ordered Hf₀.₅Zr₀.₅O₂ [Pc], Sr–Sc defect pair (Sr(Hf)–Sc(Hf)), polar orthorhombic phase, Hf and Zr in alternate (001) planes, charge -1, atom: Sr with 8 O at 2.34 to 2.92 Å, part of the defect
functional: PBEsol ΔSCF on r2SCAN geometries
remark: such values missed their lab check, which had only other elements
ΔEB(Sr 3d) relative to Sr_Hf (q = -2): 1.09 eV